{"formula": "low-density amorphous InGaZnO4 (5.24 g/cm³)", "case": "O atom (bonded to 1 In, 1 Ga and 1 Zn; 2.32 Å from the defect) at an O vacancy holding one H (charge -1; as H on metal; the missing O was bonded to 2 Ga and 1 Zn; nearest metals Ga at 1.4 Å, Ga at 1.4 Å, Zn at 1.9 Å, Ga at 3.8 Å and In at 3.8 Å)", "xc": "HSE06 on r2SCAN geometries", "remark": "such values missed their lab check; a learned potential made the glass; metals trap two of the electrons, and in HSE06 such forms are almost never as stable as charge +1", "¹⁷O quadrupolar coupling constant C_Q [MHz]": -7.40}